Calculated properties

r2SCAN predicts that PdWSi (Cm, #8) (fixed WGeSi cell) has a computed bandgap energy of 0.00 eV. PBEsol predicts that VW2N3 (P-6, #174) has a ρ of 12.50 g/cm³, a mean nearest-neighbor separation of 2.010 angstrom, an a-axis lattice constant of 5.039 angstrom, a cell parameter along the c axis of 2.783 angstrom and a mean radius of the first coordination shell around the tungsten site of 2.058 angstrom. MACE-MPA-0 (machine-learned potential) gives NbPb2ScO6 (Amm2, #38) (-2% equibiaxial strain in (001)) a ΔE vs. the undeformed cell of 8.780 meV atom⁻¹ and a half-trace of the in-plane stress tensor (compression negative) of -4.936 GPa. PET-MAD-S 1.6 (machine-learned potential) gives LiNa5Se6 (P-62m, #189) (at a pressure of 1.5 GPa) a volume per atom of 23.7 Å³/atom.